{"compound": "dangling bond on oxygen bridging two hafnium atoms, with hydrogen introduced, near the interface of an amorphous HfO₂ film on a single layer of WSe₂", "system": "z = 1.6 Å into amorphous HfO₂, with z = 0 at interface 1", "method": "r2SCAN+rVV10", "remark": "one site in one model; a lower structure may be missing; not checked against measurements", "binding energy (positive if bound) relative to interstitial H 5.3 Å into the amorphous HfO2 (Fermi level at the VBM of monolayer WSe2) [eV]": 1.25, "binding energy (positive if bound) relative to interstitial H 5.3 Å into the amorphous HfO2 (Fermi level at mid-gap of monolayer WSe2) [eV]": 1.25, "binding energy (positive if bound) relative to interstitial H 5.3 Å into the amorphous HfO2 (Fermi level at the CBM of monolayer WSe2) [eV]": 0.97}